Calculations on MgPbAsP (I212121) with DFT (PBEsol) yield a V/N of 27.5 Å^3/atom.
With DFT (r2SCAN), we obtain for BaSiF6 (Fm-3m) (+4.5% biaxial strain in the (001) plane) a density ρ of 2.725 g/cc, an average distance from each atom to its closest neighbor of 1.810 Å, a shortest Si–neighbor distance in the first coordination shell of 1.696 Å, a longest Si bond length in the first coordination shell of 1.709 Å and a strain component in the direction normal to (001) of -0.791 %. In experiments on unstrained BaSiF6 (R-3m), the density is 4.28 g/cm³ (294 K).
Calculations on PtNi3Ge2 (P4mm) with DFT (LDA) yield an E_form of -0.37 eV atom⁻¹.
With hybrid DFT (HSE06), we obtain for Cu2ZnSnSeSTe2 (Cm) a V/N of 25.2 Å^3/atom.
Calculations on Si5C (P-6m2) (-1% uniaxial strain along [1-100]) with DFT (PBEsol) yield a V/N of 16.4 Å^3/atom.
Calculations on GeO2 (I-4) with DFT (PBEsol) (remark: without LO-TO splitting) yield a highest optical phonon frequency at Γ of 913 cm^-1. In experiments on GeO2 (rutile, P42/mnm), the highest zone-centre phonon is 870 cm⁻¹ (single crystal, B2g, Raman).
With DFT (PBEsol), we obtain for Mg5ZnO6 (P4/mmm) (at 3 GPa) (remark: without LO-TO splitting) a highest optical phonon frequency at Γ of 660 cm^-1.
Calculations on La2YAlO6 (R-3) with DFT (PBEsol) yield an isotropically averaged refractive index n(λ → ∞) of 2.187 and a birefringence (n_e − n_o) of -0.108.
Calculations on SnMoS3Te (P3m1) with r²SCAN+rVV10 (remark: without LO-TO splitting) yield a highest optical phonon frequency at Γ of 386 cm^-1.
With DFT (PBEsol), we obtain for HfPt7 (Fm-3m) a density of states within about 0.2 eV of the Fermi energy of 0.992 states/eV per atom.
With PET-MAD-S 1.6 (machine-learned potential), we obtain for Ca2Sn2GeP (P4mm) an E_form of -0.57 eV atom⁻¹.
With vdW-DF-cx, we obtain for LaPdSi (P-6m2) (+2.4% uniaxial strain along [1-100]) (remark: doubtful: it relaxed to a cell whose proportions differ from the given one's by over 8%) a density of states within about 0.2 eV of the Fermi energy of 0.679 states/eV per atom, a Fermi-surface average of v_F of 3.805 10⁵ m/s, a total energy per atom referenced to zero strain of 2.306 meV per atom and a uniaxial stress σ (positive in tension) of 1.776 GPa.
With hybrid DFT (HSE06), we obtain for InAlNSb (P222_1) (remark: doubtful: it relaxed to a cell whose proportions differ from the given one's by over 8%) an E_form of 0.00 eV atom⁻¹.
With DFT (PBEsol), we obtain for AgZn2AlO4 (I-42m) a calculated band gap of 0.21 eV.
With DFT (r2SCAN), we obtain for YHfZr2N (P4/mmm) an E_form of -0.63 eV atom⁻¹.
Calculations on La2CuAsS5 (Ima2) (on the lattice of La2CuSbS5) with GW (G0W0@PBE) yield a calculated band gap of 2.30 eV.